First-principles data

Calculations on a thin (0001)-oriented layer of Ag₃Au (approximately 10 Å thick) with LDA (remark: doubtful) yield a N(E) within ~0.2 eV of EF of 0.162 states/eV per atom.
Calculations on Ag₂BaAs₂ [I4/mmm] with PBEsol yield a N(E) within ~0.2 eV of EF of 0.413 states/eV per atom.
Calculations on Ni₂BaPAs [I4mm] with LDA yield a N(E) within ~0.2 eV of EF of 0.749 states/eV per atom.
With PBE, we obtain for the (100) surface of LiSc2Ga2 [P4/mbm] (6.9 Å film) a N(E) within ~0.2 eV of EF of 1.213 states/eV per atom.
Calculations on hexagonal hafnium diboride with LDA yield a N(E) within ~0.2 eV of EF of 0.101 states/eV per atom.
With r2SCAN, we obtain for wilkmanite (trinickel tetraselenide) a N(E) within ~0.2 eV of EF of 0.553 states/eV per atom.
With PBEsol, we obtain for the (001) surface of Nb3CN2 [Immm] (18.8 Å film) a N(E) within ~0.2 eV of EF of 0.426 states/eV per atom.
Calculations on the (100) surface of Ag2CuSb [Pmn21] (9.2 Å film) with PBEsol yield a N(E) within ~0.2 eV of EF of 0.192 states/eV per atom.